DFT results

CrMn2Ir (Fm-3m)
functional: r2SCAN
remark: doubtful: the run may have ended in a false, metastable or unconverged electronic or spin state
formation energy from the elements: 0.09 eV atom⁻¹

Zr6AlSi (P-6m2)
functional: r2SCAN
formation energy from the elements: -0.34 eV atom⁻¹

Nb4W2Si3Ge (Cm)
functional: PBEsol
formation energy from the elements: -0.49 eV atom⁻¹

TiAu4 (C2/m)
functional: LAK
remark: doubtful: it includes the strain energy of another functional's geometry
formation energy from the elements: -0.13 eV atom⁻¹

Sn4GaS8 (F-43m)
functional: LAK
remark: doubtful: it includes the strain energy of another functional's geometry
formation energy from the elements: -0.43 eV atom⁻¹

RbMgAuTe2 (Cmme)
functional: PBEsol
formation energy from the elements: -0.69 eV atom⁻¹

neptunium(III) iodide (P6_3/m)
functional: r2SCAN
formation energy from the elements: -1.57 eV atom⁻¹
experimental value: NpI3 (Cmcm): formation enthalpy -120 kcal/mol (298 K)

BaAg2MnSe4 (I222)
functional: r2SCAN
formation energy from the elements: -0.84 eV atom⁻¹

ordered Zr0.5Ti1.5B (P-1)
functional: HSE06
remark: doubtful: it includes the strain energy of another functional's geometry
formation energy from the elements: -0.56 eV atom⁻¹

PtIr2NiGe4 (Pm)
functional: PET-OMat-S (machine-learned potential)
formation energy from the elements: -0.36 eV atom⁻¹

BaRhO6I (P312)
functional: vdW-DF
formation energy from the elements: -1.16 eV atom⁻¹

L10 TiIr
functional: r2SCAN
formation energy from the elements: -0.93 eV atom⁻¹